Computed values

crystal; system; theory; remark; harmonic-oscillator adsorption free energy at 10 Pa, 200 °C [eV]; harmonic-oscillator adsorption free energy at 10 Pa, 300 °C [eV]; harmonic-oscillator adsorption free energy at 10 Pa, 400 °C [eV]
Al(CH₃)₂Cl adsorbed on the Rh(211) surface; -; optB88-vdW//rev-vdW-DF2; "the same calculation in rev-vdW-DF2 missed its lab check on binding energies; some starts fell apart, so it may be short-lived"; -1.15; -0.89; -0.63
Mo(CH2CHCH2)Cp(CO)2 adsorbed on Mo(110); -; r²SCAN+rVV10//rev-vdW-DF2; the same calculation in rev-vdW-DF2 missed its lab check on binding energies; -4.28; -3.94; -3.61
SiI₃OCH(CH₃)₂/C54-TiSi₂(131) (Si/Ti-terminated, axis convention a < b < c); -; rev-vdW-DF2; "this method missed its lab check on binding energies; an adsorbate has partly split; some starts fell apart, so it may be short-lived"; -1.49; -1.19; -0.91
C₆H₆/t-MoSi₂(112) (Si-terminated); -; r²SCAN+rVV10//rev-vdW-DF2; the same calculation in rev-vdW-DF2 missed its lab check on binding energies; 0.34; 0.60; 0.86
c-[CH₂CH₂CH₂CHCH] adsorbed on CoSi₂(111) with Si termination; -; rev-vdW-DF2; this method missed its lab check on binding energies; 0.61; 0.89; 1.16
CH2CHCCH adsorbed on Ru(10-15); -; optB88-vdW//rev-vdW-DF2; the same calculation in rev-vdW-DF2 missed its lab check on binding energies; -2.54; -2.24; -1.95
Ir(cod)Cp adsorbed on Ir(111); cod: 1,5-cyclooctadiene; rev-vdW-DF2; this method missed its lab check on binding energies; 0.12; 0.41; 0.70
adsorbed MoOI on Si-terminated Mo₃Si(110); -; rev-vdW-DF2; this method missed its lab check on binding energies; -4.03; -3.73; -3.44